Computed values

Sc3ZnAl3Ge2 in #157, Si_Ge, 1 in 6
functional: DFT-LDA
remark: doubtful: it includes the strain energy of another functional's geometry
energy of substitution: 0.07 eV